{"formula": "Mg4MnSTe4", "sg": "I-4", "xc": "AM05", "maximum spin magnetic moment on a single atom [μB]": 4.228}